Computed values

When NiTa2S2O4 (space group Cm) is calculated with r2SCAN (remark: doubtful: the cell and its end members may not have kept one structure), the energy of mixing ΔE_mix (reference states: NiTa2O6 and NiTa2S6, both in space group P42/mnm) is 126.6 meV atom⁻¹.
When Ni2Ta4S7O5 (space group Amm2) is calculated with PBEsol (remark: doubtful: the cell and its end members may not have kept one structure), the energy of mixing ΔE_mix (reference states: NiTa2O6 and NiTa2S6, both in space group P42/mnm) is 89.61 meV atom⁻¹.